With hybrid DFT (HSE06), we obtain for a (110)-oriented film of Fe₂Ge (ca. 11 Å thick, outermost iron exchanged for cobalt) a calculated E_gap of 0.00 eV.